{"formula": "Cu3CoSe4", "sg": "P-43m", "xc": "DFT-r2SCAN", "mean density of states in a window of roughly ±0.4 eV centred on EF [states/eV per atom]": 0.632, "DOS spin polarization near EF [%]": -5.07, "maximum spin magnetic moment on a single atom [Bohr magnetons]": 2.246}